Calculated properties

[N12] Ce1 Ru4 Sn6 (#121), (001) face, 14.6 Å slab: γ_surf = 1.49 J/m²